Computed values

| Compound | Functional | Remark | Result |
|---|---|---|---|
| amorphous B58Si42 (ρ = 2.279 g/cm³) | r²SCAN+rVV10 | a learned potential made the glass; this method failed its lab check; its conductivities tend to be low | Allen-Feldman thermal conductivity (600 K) 0.876 W/(m K) |
| amorphous Fe69Co18Zr7P6 | DFT (r2SCAN) | a learned potential made the glass | density 7.579 g/cm³; mean coordination 12.52; mean bond length 2.614 Å; formation energy -0.019 eV/atom |